Relaxed structures from a DFT study of interstitial P in Mg3CdTe4 (P-43m)

They can include metastable forms and reference structures, such as a clean host or a free molecule. Learned potentials proposed many of the starting structures, and made any amorphous part.

A periodic cell (Cd6Mg18PTe24, charge -3), relaxed in r2SCAN+rVV10:
49
Lattice="6.4584 -6.4584 6.4584 6.4584 -6.4584 -6.4584 6.4584 12.9167 0" pbc="T T T"
Te 7.733 -5.182 -5.135
Te 11.193 4.668 -4.921
Te 8.232 1.474 -4.574
Mg 9.874 6.531 -3.304
Mg 7.058 -3.246 -3.153
P 9.694 -3.234 -3.201
Mg 12.325 -3.212 -3.154
Mg 12.913 3.229 -3.206
Mg 9.642 -5.878 -3.138
Mg 9.728 -0.588 -3.145
Te 8.21 4.851 -1.814
Te 8.124 -7.999 -1.666
Te 4.981 -4.737 -1.657
Te 14.396 -1.72 -1.662
Te 11.251 1.54 -1.663
Te 4.68 1.804 -1.512
Te 11.618 -5.179 -1.215
Te 7.766 -1.285 -1.215
Mg 9.697 -3.227 -0.517
Cd 6.694 6.728 -0.336
Mg 9.776 -9.6 -0.044
Cd 6.495 -6.423 0.031
Mg 15.967 -3.397 -0.025
Mg 3.406 -3.062 -0.025
Cd 12.886 -0.032 0.031
Mg 9.6 3.142 -0.047
Cd 13.184 -6.785 0.333
Cd 6.194 0.315 0.329
Mg 3.229 3.232 0.608
Te 5.18 5.186 1.324
Te 14.624 1.627 1.548
Te 11.205 4.84 1.544
Te 8.174 8.255 1.531
Te 8.181 -4.741 1.56
Te 11.2 -1.713 1.563
Te 11.383 -8.298 1.859
Te 4.686 -1.477 1.884
Te 7.993 1.839 1.855
Mg 12.915 3.237 3.043
Mg 9.789 -6.382 3.194
Mg 12.87 -3.282 3.219
Mg 6.504 -3.182 3.218
Mg 9.588 -0.072 3.196
Mg 9.497 6.393 3.15
Te 11.235 1.716 4.637
Te 14.601 4.751 4.639
Te 11.163 8.064 4.647
Te 8.24 -1.807 4.943
Cd 12.68 6.188 6.128

A periodic cell (Cd6Mg18PTe24, charge -1), relaxed in r2SCAN+rVV10 with forces of up to 0.27 eV/Å left:
49
Lattice="6.4584 -6.4584 6.4584 6.4584 -6.4584 -6.4584 6.4584 12.9167 0" pbc="T T T"
Te 8.107 1.519 -4.867
Te 11.197 4.705 -4.926
Te 9.056 -3.885 -4.667
P 7.279 -5.642 -4.313
Mg 6.457 -3.506 -3.28
Mg 12.686 -3.309 -3.275
Mg 9.621 -0.181 -3.262
Mg 9.747 6.393 -3.269
Mg 9.385 -6.49 -3.244
Mg 12.801 3.221 -3.213
Te 4.881 1.574 -1.811
Te 14.442 -1.74 -1.701
Te 11.182 1.542 -1.664
Te 8.087 4.791 -1.713
Te 11.21 -4.982 -1.568
Te 7.953 -1.692 -1.589
Te 14.486 4.652 -1.514
Te 11.139 8.067 -1.536
Mg 3.556 3.57 -0.469
Mg 16.071 -3.319 -0.076
Cd 12.886 -0.045 -0.062
Cd 6.648 6.646 -0.143
Cd 12.885 -6.559 0.016
Mg 9.627 -3.283 -0.037
Mg 3.178 -3.156 0.03
Cd 6.401 -0.001 0.011
Mg 16.157 3.086 0.021
Mg 9.636 3.192 -0.045
Cd 12.852 6.412 -0.038
Te 5.022 5.045 1.494
Te 11.31 -8.248 1.632
Te 8.035 -4.875 1.611
Te 11.245 -1.674 1.581
Te 14.524 1.521 1.629
Te 8.004 1.68 1.607
Te 11.212 4.777 1.607
Te 4.719 -1.553 1.663
Te 8.1 8.17 1.692
Mg 9.692 -6.532 3.117
Mg 6.361 -3.253 3.138
Mg 12.956 -3.267 3.099
Mg 9.647 0.026 3.098
Mg 12.91 3.209 3.146
Mg 9.606 6.383 3.213
Te 8.019 -1.588 4.641
Te 11.263 1.621 4.723
Te 14.533 4.802 4.737
Te 11.256 8.014 4.75
Cd 6.494 -6.462 6.4

A periodic cell (Cd6Mg18PTe24, charge +1), relaxed in r2SCAN+rVV10:
49
Lattice="6.4584 -6.4584 6.4584 6.4584 -6.4584 -6.4584 6.4584 12.9167 0" pbc="T T T"
P 5.771 -5.742 -5.311
Te 11.168 -1.754 -4.814
Te 8.185 1.748 -4.833
Te 8.057 -4.943 -4.504
Te 11.402 4.896 -4.505
Mg 9.679 0.005 -3.26
Mg 9.785 -6.65 -3.012
Mg 6.437 -3.165 -3.043
Mg 13.126 3.155 -3.047
Mg 9.609 6.482 -3.018
Te 14.591 -1.624 -1.671
Te 4.766 1.647 -1.69
Te 11.282 1.626 -1.668
Te 11.308 -4.809 -1.614
Te 8.126 -1.559 -1.579
Te 4.828 -4.825 -1.508
Te 8.024 4.778 -1.549
Te 8.237 -8.232 -1.397
Cd 12.902 -0.038 -0.066
Cd 6.462 0.123 -0.057
Cd 6.51 -6.503 0.013
Cd 13.049 -6.371 -0.03
Mg 9.723 -3.194 0.003
Mg 16.245 -3.09 0.01
Mg 3.116 3.105 0.003
Mg 9.691 3.184 -0.003
Cd 6.259 6.366 -0.036
Mg 9.979 -9.937 0.135
Mg 9.667 9.673 0.09
Te 4.808 -1.515 1.539
Te 7.922 8.066 1.509
Te 11.482 -8.105 1.582
Te 8.145 -4.829 1.596
Te 11.296 -1.601 1.638
Te 14.613 1.481 1.593
Te 11.308 4.767 1.599
Te 8.096 1.635 1.653
Mg 6.529 -3.091 3.015
Mg 9.546 6.39 2.983
Mg 9.81 -6.485 3.066
Mg 12.933 3.083 3.088
Mg 12.907 -3.21 3.217
Mg 9.683 0.001 3.239
Mg 6.469 3.221 3.227
Te 11.081 8.279 4.292
Te 14.733 4.637 4.554
Te 8.099 -1.673 4.817
Te 11.253 1.686 4.814
Cd 12.909 6.458 5.309

A periodic cell (Cd6Mg18PTe24, charge +3), relaxed in r2SCAN+rVV10:
49
Lattice="6.4584 -6.4584 6.4584 6.4584 -6.4584 -6.4584 6.4584 12.9167 0" pbc="T T T"
Cd 6.412 -6.329 -6.305
Te 11.402 4.752 -4.844
Te 8.178 -4.745 -4.701
Te 8.151 1.65 -4.743
Mg 3.311 -3.188 -3.265
Mg 9.782 -0.028 -3.289
Mg 12.982 3.103 -3.265
Mg 9.78 6.318 -3.289
P 6.626 -3.193 -3.229
Mg 6.509 3.262 -3.188
Mg 9.805 -6.461 -3.122
Te 5.015 -4.787 -1.665
Te 8.135 -1.735 -1.669
Te 14.565 4.798 -1.722
Te 11.385 -4.791 -1.635
Te 14.661 -1.671 -1.628
Te 1.687 -1.611 -1.628
Te 11.327 1.591 -1.637
Te 4.86 1.672 -1.591
Te 8.185 4.836 -1.631
Mg 9.715 -9.711 -0.165
Cd 13.161 -6.302 -0.111
Cd 12.87 -0.167 -0.129
Mg 9.816 -3.282 0.035
Mg 16.198 -3.274 0.02
Cd 6.48 0.014 -0.024
Mg 9.731 3.186 -0.029
Mg 3.337 3.338 0.026
Cd 6.536 6.451 -0.026
Mg 3.298 -3.18 0.126
Cd 6.699 -6.667 0.168
Te 11.232 -7.971 1.524
Te 8.086 -4.749 1.608
Te 4.876 -1.567 1.65
Te 8.161 1.578 1.584
Te 14.612 1.633 1.64
Te 11.302 4.798 1.609
Te 8.204 8.041 1.605
Te 11.328 -1.638 1.659
Te 4.953 4.831 1.65
Mg 9.698 -6.267 3.236
Mg 6.482 -3.171 3.239
Mg 9.725 -0.006 3.224
Mg 6.586 3.213 3.189
Mg 9.754 6.429 3.236
Mg 12.828 3.206 3.261
Te 4.921 -4.848 4.798
Te 8.153 -1.656 4.83
Te 11.307 1.588 4.852

A periodic cell (Cd6Mg18PTe24, charge +5), relaxed in r2SCAN+rVV10:
49
Lattice="6.4584 -6.4584 6.4584 6.4584 -6.4584 -6.4584 6.4584 12.9167 0" pbc="T T T"
Te 11.448 4.721 -4.781
Te 8.138 1.679 -4.708
Te 8.048 -4.678 -4.648
Mg 9.687 6.27 -3.414
Mg 9.817 0.001 -3.344
P 6.598 -3.224 -3.175
Mg 13.075 3.096 -3.212
Mg 9.816 -6.465 -3.066
Te 11.409 -4.777 -1.66
Te 5.082 -4.705 -1.737
Te 8.005 -1.743 -1.711
Te 11.338 1.589 -1.671
Te 8.215 -8.15 -1.617
Te 14.709 -1.685 -1.62
Te 8.158 4.891 -1.647
Te 4.856 1.755 -1.546
Cd 13.32 -6.166 -0.23
Cd 12.831 -0.231 -0.215
Mg 16.228 3.033 -0.161
Mg 9.714 3.189 -0.124
Mg 9.82 -3.326 0.013
Cd 6.416 0.097 0.032
Cd 6.498 6.471 -0.025
Mg 16.222 -3.271 0.057
Cd 19.196 0.105 0.135
Mg 3.34 3.44 0.052
Mg 3.215 -3.068 0.165
Cd 13.186 6.173 0.231
Te 8.213 1.571 1.538
Te 8.171 -4.839 1.61
Te 11.287 -1.636 1.602
Te 14.547 1.633 1.603
Te 11.224 4.814 1.55
Te 8.212 8.045 1.565
Te 4.867 -1.542 1.662
Te 4.993 4.822 1.69
Te 11.584 -8.221 1.807
Mg 6.544 -3.176 3.172
Mg 12.938 -3.132 3.243
Mg 9.744 -0.005 3.208
Mg 6.667 3.199 3.174
Mg 12.706 3.214 3.212
Mg 16.049 3.235 3.225
Mg 9.725 6.435 3.216
Mg 9.688 -6.244 3.421
Te 4.972 -4.859 4.711
Te 8.059 -8.058 4.827
Te 8.158 -1.657 4.801
Te 11.278 1.59 4.856

A periodic cell (Cd6Mg18PTe24, charge -2, atomic moments summing to 0.5 μB), relaxed in r2SCAN+rVV10 with forces of up to 0.14 eV/Å left:
49
Lattice="6.4584 -6.4584 6.4584 6.4584 -6.4584 -6.4584 6.4584 12.9167 0" pbc="T T T"
Te 7.814 -5.141 -5.135
Te 11.242 4.71 -4.933
Te 8.213 1.498 -4.626
Mg 9.872 6.532 -3.315
Mg 6.926 -3.254 -3.194
Mg 9.752 -0.448 -3.187
Mg 12.917 3.227 -3.227
Mg 9.569 -5.908 -3.075
Mg 12.331 -3.158 -3.088
P 9.522 -3.089 -3.096
Te 8.238 4.829 -1.821
Te 8.118 -8.017 -1.664
Te 4.97 -4.747 -1.652
Te 14.421 -1.724 -1.659
Te 11.265 1.548 -1.667
Te 4.717 1.771 -1.527
Te 11.566 -5.138 -1.257
Te 7.834 -1.331 -1.246
Mg 9.698 -3.251 -0.316
Cd 6.71 6.653 -0.327
Mg 9.767 -9.621 -0.046
Cd 6.477 -6.452 0.026
Mg 16.018 -3.364 -0.022
Mg 3.385 -3.095 -0.009
Cd 12.909 -0.03 0.015
Mg 9.613 3.137 -0.038
Cd 13.182 -6.757 0.265
Cd 6.206 0.3 0.344
Mg 3.178 3.286 0.474
Te 5.155 5.096 1.331
Te 14.623 1.623 1.547
Te 8.159 8.206 1.54
Te 8.148 -4.779 1.59
Te 11.234 -1.693 1.584
Te 11.214 4.818 1.558
Te 11.38 -8.258 1.806
Te 4.68 -1.481 1.871
Te 7.993 1.829 1.851
Mg 12.912 3.209 3.058
Mg 9.785 -6.402 3.204
Mg 12.891 -3.273 3.224
Mg 6.468 -3.197 3.206
Mg 9.617 -0.041 3.185
Mg 9.527 6.385 3.159
Te 14.623 4.718 4.634
Te 11.258 1.684 4.681
Te 11.185 8.052 4.673
Te 8.219 -1.783 4.877
Cd 12.756 6.194 6.112

A periodic cell (Cd6Mg18PTe24, atomic moments summing to 0.5 μB), relaxed in r2SCAN+rVV10 with forces of up to 0.11 eV/Å left:
49
Lattice="6.4584 -6.4584 6.4584 6.4584 -6.4584 -6.4584 6.4584 12.9167 0" pbc="T T T"
Te 8.094 1.528 -4.88
Te 11.185 4.693 -4.914
Te 9 -3.913 -4.68
P 7.316 -5.626 -4.346
Mg 12.786 -3.273 -3.266
Mg 9.646 -0.109 -3.261
Mg 9.694 6.375 -3.29
Mg 6.408 -3.442 -3.17
Mg 12.801 3.18 -3.243
Mg 9.461 -6.527 -3.135
Te 4.876 1.556 -1.801
Te 14.468 -1.704 -1.683
Te 11.2 1.554 -1.652
Te 8.07 4.783 -1.708
Te 11.234 -4.933 -1.604
Te 7.993 -1.679 -1.615
Te 11.138 8.025 -1.561
Te 14.46 4.651 -1.541
Mg 3.574 3.59 -0.517
Mg 16.072 -3.324 -0.088
Mg 9.64 3.206 -0.053
Cd 6.618 6.616 -0.131
Cd 12.882 -6.555 0.007
Mg 9.641 -3.274 -0.033
Mg 3.177 -3.174 0.01
Cd 6.407 -0.011 0.008
Cd 12.884 -0.042 -0.04
Mg 16.147 3.103 0.011
Cd 12.851 6.396 -0.014
Te 4.983 4.998 1.508
Te 11.307 -8.243 1.633
Te 8.04 -4.872 1.591
Te 11.244 -1.677 1.59
Te 14.519 1.548 1.624
Te 8.017 1.67 1.583
Te 11.213 4.772 1.618
Te 4.712 -1.562 1.653
Te 8.106 8.145 1.667
Mg 9.674 -6.529 3.121
Mg 6.371 -3.259 3.13
Mg 12.951 -3.271 3.104
Mg 9.651 0.033 3.095
Mg 12.899 3.204 3.163
Mg 9.627 6.396 3.214
Te 8.009 -1.582 4.638
Te 11.26 1.609 4.732
Te 14.53 4.807 4.753
Te 11.263 8.038 4.762
Cd 12.883 6.404 6.384

A periodic cell (Cd6Mg18PTe24, charge +2, atomic moments summing to 0.5 μB), relaxed in r2SCAN+rVV10:
49
Lattice="6.4584 -6.4584 6.4584 6.4584 -6.4584 -6.4584 6.4584 12.9167 0" pbc="T T T"
Te 8.047 -4.806 -4.855
Te 11.281 -1.579 -4.857
Te 8.088 1.67 -4.801
Te 11.292 4.85 -4.792
P 9.968 -3.492 -3.571
Mg 9.682 -6.564 -3.197
Mg 6.36 -3.18 -3.166
Mg 9.641 0.075 -3.156
Mg 12.901 3.235 -3.21
Mg 9.68 6.484 -3.224
Te 8.129 4.775 -1.652
Te 11.257 -11.24 -1.628
Te 1.693 -1.672 -1.639
Te 8.057 -1.613 -1.597
Te 14.55 -1.605 -1.593
Te 4.848 1.61 -1.647
Te 11.284 1.652 -1.613
Te 14.522 4.82 -1.61
Te 11.268 8.079 -1.605
Te 11.299 -4.841 -1.549
Mg 3.229 3.239 -0.182
Cd 6.68 6.651 -0.236
Mg 16.14 -3.19 0.038
Cd 12.906 0.027 0.019
Mg 9.723 3.244 0.039
Mg 16.093 3.217 0.023
Cd 12.896 6.451 0.02
Mg 9.693 9.656 0.045
Mg 9.639 -3.184 0.092
Cd 6.431 0.021 0.054
Cd 13.044 -6.585 0.152
Te 11.231 -8.088 1.635
Te 8.067 -4.832 1.646
Te 4.816 -1.634 1.642
Te 11.281 -1.608 1.647
Te 8.098 1.643 1.628
Te 14.531 1.632 1.661
Te 11.286 4.839 1.671
Te 8.077 8.087 1.68
Mg 9.669 -6.43 3.228
Mg 6.442 -3.24 3.213
Mg 12.885 -3.206 3.229
Mg 9.7 0.03 3.215
Mg 12.913 3.233 3.233
Mg 9.688 6.447 3.247
Mg 6.577 3.227 3.259
Te 8.068 -1.603 4.77
Te 11.242 1.669 4.843
Cd 12.738 6.253 6.219

A periodic cell (Cd6Mg18PTe24, charge +4, atomic moments summing to 0.6 μB), relaxed in r2SCAN+rVV10 with forces of up to 0.14 eV/Å left:
49
Lattice="6.4584 -6.4584 6.4584 6.4584 -6.4584 -6.4584 6.4584 12.9167 0" pbc="T T T"
Cd 6.349 -6.323 -6.305
Te 11.434 4.729 -4.811
Te 8.116 -4.696 -4.697
Te 8.138 1.662 -4.731
Mg 9.749 6.306 -3.35
Mg 9.806 -0.012 -3.323
P 6.59 -3.202 -3.209
Mg 13.047 3.099 -3.234
Mg 6.497 3.297 -3.206
Mg 9.785 -6.447 -3.104
Te 8.178 -8.141 -1.653
Te 5.022 -4.733 -1.698
Te 8.062 -1.709 -1.713
Te 11.34 1.59 -1.658
Te 11.384 -4.792 -1.634
Te 14.691 -1.688 -1.624
Te 4.862 1.719 -1.575
Te 8.183 4.855 -1.646
Cd 12.851 -0.207 -0.172
Cd 13.206 -6.271 -0.144
Mg 16.225 3.119 -0.128
Mg 9.724 3.181 -0.077
Mg 9.791 -3.282 0.002
Mg 16.215 -3.283 0.04
Cd 6.448 0.05 -0.003
Mg 3.343 3.388 0.04
Cd 6.53 6.45 -0.031
Mg 3.257 -3.107 0.138
Cd 6.703 -6.676 0.179
Te 8.147 -4.798 1.613
Te 11.298 -1.642 1.628
Te 8.184 1.576 1.562
Te 14.574 1.632 1.625
Te 11.256 4.815 1.572
Te 8.213 8.046 1.575
Te 11.441 -8.125 1.702
Te 4.871 -1.547 1.666
Te 4.987 4.821 1.672
Mg 6.518 -3.178 3.204
Mg 9.732 -0.003 3.217
Mg 6.623 3.19 3.197
Mg 12.76 3.218 3.232
Mg 16.104 3.237 3.232
Mg 9.732 6.435 3.223
Mg 9.723 -6.281 3.322
Te 4.942 -4.849 4.747
Te 8.089 -8.048 4.826
Te 8.157 -1.659 4.814
Te 11.3 1.582 4.853

A periodic cell (Cd6Mg18PTe24, charge +3), relaxed in r2SCAN+rVV10:
49
Lattice="6.4584 -6.4584 6.4584 6.4584 -6.4584 -6.4584 6.4584 12.9167 0" pbc="T T T"
Te 8.051 -4.85 -4.869
Te 8.153 1.621 -4.896
Te 11.29 4.828 -4.811
Mg 9.619 -6.456 -3.275
Mg 6.456 -3.271 -3.274
Mg 12.884 -3.18 -3.259
Mg 9.729 0.021 -3.266
Mg 6.648 3.256 -3.278
Mg 12.906 3.227 -3.24
Mg 9.717 6.469 -3.25
Te 11.286 -4.861 -1.734
Te 8.059 -1.596 -1.745
Te 4.79 1.685 -1.715
Te 8.125 -8.113 -1.645
Te 4.815 -4.774 -1.642
Te 14.543 -1.677 -1.647
Te 17.704 1.591 -1.632
Te 11.236 1.659 -1.632
Te 8.11 4.877 -1.647
Mg 9.677 -3.218 -0.233
Cd 13.097 0.186 -0.202
Cd 12.684 6.23 -0.239
Mg 16.204 -3.187 -0.024
Mg 16.117 3.174 -0.017
Mg 9.687 3.291 -0.022
Cd 6.469 6.493 -0.032
Mg 9.607 9.648 -0.021
Cd 12.746 -6.299 0.135
Mg 3.212 3.247 0.131
Cd 6.622 -0.181 0.152
Te 11.289 -8.151 1.582
Te 8.132 -4.769 1.635
Te 11.235 -1.655 1.604
Te 4.734 -1.617 1.569
Te 8.047 1.712 1.578
Te 4.838 4.866 1.601
Te 8.058 8.091 1.637
Te 14.542 1.631 1.657
Te 11.258 4.839 1.664
Mg 9.678 -6.636 3.209
Mg 6.242 -3.235 3.203
P 9.681 -3.223 3.186
Mg 9.674 0.19 3.184
Mg 12.902 3.231 3.204
Mg 9.631 6.47 3.215
Te 8.099 -1.655 4.743
Te 11.291 1.653 4.809
Te 14.516 4.805 4.812
Cd 12.88 6.417 6.434

A periodic cell (Cd6Mg18PTe24, charge +2, atomic moments summing to 0.5 μB), relaxed in r2SCAN+rVV10 with forces of up to 0.10 eV/Å left:
49
Lattice="6.4584 -6.4584 6.4584 6.4584 -6.4584 -6.4584 6.4584 12.9167 0" pbc="T T T"
Te 11.427 4.686 -4.96
Te 8.067 -4.767 -4.791
Te 11.261 -1.621 -4.796
Te 8.132 1.627 -4.839
Mg 6.444 -3.041 -3.382
Mg 12.986 3.11 -3.282
Mg 9.666 -6.396 -3.203
Mg 12.902 -3.204 -3.224
Mg 9.695 0.016 -3.197
Mg 9.787 5.892 -3.213
P 8.66 8.088 -2.237
Te 11.18 8.15 -1.776
Te 14.511 4.801 -1.682
Te 11.262 -4.774 -1.631
Te 8.032 -1.593 -1.649
Te 14.608 -1.649 -1.628
Te 11.369 1.608 -1.59
Te 4.747 1.669 -1.627
Te 17.679 1.674 -1.632
Te 8.03 4.617 -1.568
Mg 16.183 -3.331 -0.07
Mg 9.623 -3.208 -0.057
Cd 12.9 -12.779 0.011
Mg 9.754 -9.561 -0.01
Cd 12.922 -6.395 -0.038
Mg 3.16 -3.044 0.037
Cd 12.79 -0.253 -0.044
Cd 6.399 0.041 -0.034
Mg 3.2 3.284 0.011
Cd 6.436 6.391 0.002
Mg 9.68 3.072 0.051
Cd 12.941 6.296 0.078
Te 7.937 -4.744 1.543
Te 8.151 8.048 1.516
Te 11.206 -7.925 1.622
Te 4.784 -1.556 1.649
Te 11.193 4.791 1.62
Te 11.203 -1.705 1.686
Te 8.025 1.6 1.669
Te 14.676 1.584 1.718
Mg 9.591 -6.293 3.175
Mg 12.871 -3.336 3.18
Mg 6.377 -3.17 3.237
Mg 9.629 -0.016 3.239
Mg 9.675 6.484 3.223
Mg 12.86 3.327 3.255
Te 8.052 -7.959 4.786
Te 8.044 -1.634 4.829
Te 11.349 1.571 4.752

A periodic cell (Cd6Mg18PTe24, charge +2, atomic moments summing to 0.5 μB), relaxed in r2SCAN+rVV10 with forces of up to 0.17 eV/Å left:
49
Lattice="6.4584 -6.4584 6.4584 6.4584 -6.4584 -6.4584 6.4584 12.9167 0" pbc="T T T"
P 12.082 7.28 -5.15
Te 11.188 -1.745 -4.821
Te 8.152 1.729 -4.833
Te 8.045 -5.004 -4.663
Te 11.451 4.876 -4.645
Mg 9.685 0.008 -3.28
Mg 6.473 -3.16 -3.091
Mg 13.133 3.132 -3.06
Mg 9.604 6.437 -3.066
Mg 9.795 -6.643 -3.041
Te 14.539 -1.616 -1.68
Te 4.803 1.613 -1.66
Te 11.265 1.649 -1.684
Te 4.844 -4.844 -1.602
Te 11.28 -4.797 -1.635
Te 8.156 -1.593 -1.605
Te 8.048 4.763 -1.561
Te 8.166 -8.157 -1.455
Mg 16.142 -3.163 -0.074
Cd 12.87 -0.018 -0.063
Mg 3.178 3.191 -0.083
Cd 6.465 -6.463 0.049
Cd 13.004 -6.359 -0.042
Mg 9.723 -3.202 0.023
Cd 6.493 0.051 -0.036
Mg 9.692 3.185 0.018
Cd 6.326 6.364 -0.008
Mg 9.809 -9.767 0.131
Mg 9.714 9.626 0.072
Te 11.462 -8.11 1.583
Te 8.144 -4.839 1.617
Te 4.814 -1.58 1.567
Te 11.302 -1.609 1.644
Te 14.619 1.489 1.587
Te 8.104 1.615 1.65
Te 11.322 4.762 1.624
Te 8.003 8.055 1.551
Mg 9.591 6.367 3.05
Mg 9.82 -6.478 3.093
Mg 6.564 -3.103 3.063
Mg 12.945 3.081 3.115
Mg 12.9 -3.22 3.226
Mg 9.716 0.014 3.236
Mg 6.467 3.202 3.204
Te 4.647 -4.628 4.444
Te 8.279 -8.274 4.603
Te 8.099 -1.619 4.809
Te 11.293 1.667 4.837
Cd 6.47 -6.454 5.412

A periodic cell (Cd6Mg18PTe24, charge +1), relaxed in r2SCAN+rVV10:
49
Lattice="6.4584 -6.4584 6.4584 6.4584 -6.4584 -6.4584 6.4584 12.9167 0" pbc="T T T"
Te 11.186 -1.522 -4.923
Te 8.24 -5.002 -4.773
Te 11.448 4.904 -4.826
Te 8.305 2.223 -4.564
Mg 12.833 -3.083 -3.327
Mg 9.622 0.098 -3.291
Mg 9.796 -6.617 -3.155
Mg 6.571 -3.431 -3.218
Mg 12.922 3.215 -3.192
Mg 9.758 6.418 -3.215
Mg 6.365 3.49 -3.055
Te 11.217 -4.678 -1.696
Te 8.036 -1.58 -1.733
Te 14.464 -1.585 -1.652
Te 4.846 1.638 -1.659
Te 11.262 1.628 -1.623
Te 14.606 4.739 -1.587
Te 11.345 8.023 -1.594
Te 8.112 4.957 -1.512
Mg 16.258 -2.972 -0.057
Cd 0.23 -0.096 -0.063
Mg 16.113 2.955 -0.138
Mg 3.271 -3.258 -0.039
Mg 9.621 -3.089 -0.035
Cd 6.457 0.003 -0.016
Cd 12.847 0.012 0.048
Mg 3.193 3.159 0.038
Mg 9.669 3.22 0.004
Cd 12.955 6.374 0.018
Cd 6.462 6.596 0.049
Cd 13.068 -5.454 0.127
P 13.73 -7.813 0.679
Te 11.378 -8.405 1.498
Te 8.195 -4.874 1.555
Te 4.879 -1.693 1.602
Te 8.005 1.688 1.642
Te 11.299 4.771 1.63
Te 11.136 -1.543 1.716
Te 14.568 1.556 1.667
Te 8.136 8.155 1.665
Mg 9.861 -6.461 3.103
Mg 6.356 -3.485 3.078
Mg 12.943 3.201 3.207
Mg 9.662 6.392 3.172
Mg 9.572 0.138 3.3
Te 8.261 -8.138 4.663
Te 7.986 -1.862 4.738
Te 11.247 1.704 4.849
Te 11.354 7.884 4.797

A periodic cell (Cd6Mg18PTe24, charge +1), relaxed in r2SCAN+rVV10 with forces of up to 0.20 eV/Å left:
49
Lattice="6.4584 -6.4584 6.4584 6.4584 -6.4584 -6.4584 6.4584 12.9167 0" pbc="T T T"
Te 8.18 -4.654 -4.956
Te 11.215 -1.424 -4.887
Te 11.294 4.77 -4.837
Mg 9.521 0.164 -3.344
Mg 12.857 3.041 -3.325
Mg 6.561 -3.12 -3.204
Mg 9.706 6.381 -3.207
Mg 9.655 -7.223 -2.981
P 8.742 -4.972 -2.501
Te 4.949 -4.882 -1.752
Te 11.221 -4.652 -1.823
Te 1.724 -1.668 -1.698
Te 14.529 -1.541 -1.659
Te 11.174 1.615 -1.672
Te 4.749 1.719 -1.701
Te 8.056 4.777 -1.671
Te 7.991 -1.366 -1.64
Te 14.4 4.312 -1.424
Cd 12.809 -6.561 -0.088
Mg 3.324 -3.307 -0.121
Mg 16.115 -3.186 -0.086
Mg 9.565 -3.067 -0.14
Mg 3.303 3.47 -0.145
Cd 12.957 6.356 -0.08
Cd 6.499 6.526 -0.104
Cd 12.835 0.025 -0.027
Cd 6.371 0.215 0.032
Mg 9.681 3.265 -0.015
Cd 6.524 12.75 -0.007
Mg 16.218 2.959 0.144
Te 14.37 -4.751 1.428
Te 8.144 -4.853 1.458
Te 4.869 -1.682 1.549
Te 11.244 -8.127 1.617
Te 11.178 -1.593 1.581
Te 11.277 4.843 1.619
Te 8.179 8.08 1.556
Te 14.504 1.501 1.719
Te 8.047 1.759 1.654
Mg 6.513 -3.322 3.099
Mg 12.84 -3.17 3.139
Mg 6.452 3.49 3.079
Mg 9.68 -6.421 3.156
Mg 9.662 0.092 3.178
Mg 12.925 3.251 3.185
Mg 9.74 6.493 3.234
Te 8.021 -1.592 4.679
Te 4.974 -4.865 4.85
Te 11.271 1.687 4.777

A periodic cell (Cd6Mg18PTe24, atomic moments summing to 0.5 μB), relaxed in r2SCAN+rVV10:
49
Lattice="6.4584 -6.4584 6.4584 6.4584 -6.4584 -6.4584 6.4584 12.9167 0" pbc="T T T"
Te 7.137 -4.647 -5.775
Te 11.371 -1.512 -4.791
Te 11.208 4.66 -4.786
Te 8.055 1.602 -4.721
P 8.821 -4.293 -4.056
Mg 9.752 -6.443 -3.162
Mg 12.866 -3.233 -3.181
Mg 6.645 -3.115 -3.201
Mg 9.715 0.017 -3.162
Mg 6.411 3.221 -3.151
Mg 12.979 3.186 -3.215
Mg 9.746 6.467 -3.239
Te 4.96 -4.821 -1.709
Te 8.125 4.836 -1.658
Te 8.139 -8.112 -1.634
Te 14.557 -1.679 -1.629
Te 11.334 1.637 -1.599
Te 11.353 -4.842 -1.501
Te 8.115 -1.512 -1.479
Te 4.735 1.693 -1.513
Cd 6.484 6.501 -0.087
Mg 9.765 -9.708 -0.001
Cd 6.505 -6.471 -0.013
Mg 3.341 -3.275 -0.041
Mg 16.06 -3.337 0.017
Mg 9.701 -3.224 0.045
Cd 12.934 -0.053 0.002
Mg 9.69 3.226 -0.017
Cd 12.951 -6.515 0.083
Cd 6.41 0.078 0.084
Mg 3.214 3.34 0.18
Te 8.101 8.118 1.542
Te 14.611 1.575 1.578
Te 11.308 4.801 1.593
Te 11.266 -8.067 1.723
Te 8.076 -4.811 1.658
Te 4.816 -1.638 1.659
Te 11.293 -1.631 1.676
Te 8.079 1.703 1.663
Mg 12.919 3.128 3.119
Mg 9.569 6.362 3.088
Mg 9.661 0.022 3.199
Mg 9.676 -6.395 3.269
Mg 6.439 -3.245 3.276
Te 14.625 4.649 4.686
Te 11.127 7.992 4.662
Te 8.114 -1.604 4.824
Te 11.256 1.645 4.789
Cd 12.601 5.897 6.083
